- K2PdH3Cl in Amm2: LDA energy at which optical absorption first reaches 10 per micrometre 2.279 eV, reflectance (589 nm) 19.26 %, real part of the complex refractive index at 589 nm 2.559, extinction coefficient at 589 nm 0.109, real part of the complex refractive index at 193 nm 1.524, extinction coefficient at 193 nm 0.724
- Sc2MoO6 in I-42m: PBEsol+SOC directionally averaged hole effective mass (harmonic mean) 1.889 mₑ
- Lu3PtAu2 in P4/mmm: OFR2 near-Fermi-level density of states (DOS, window half-width ≈ 0.2 eV) 0.540 states/eV per atom
- Ga4Al3NP6 in R3m: HSE06 computed bandgap 1.22 eV
- Ga2Al2NAs3 in Cm: PBEsol E_form -0.38 eV per atom
- C6H6FNO in P21: rVV10 E_form -0.34 eV per atom
- Zr4N3 in R-3m: r2SCAN E_form -1.75 eV per atom
- bcc indium: PBEsol near-Fermi-level density of states (DOS, window half-width ≈ 0.2 eV) 0.450 states/eV per atom, second-order elastic constant C11 42.49 GPa, second-order elastic constant C12 45.37 GPa, second-order elastic constant C44 12.17 GPa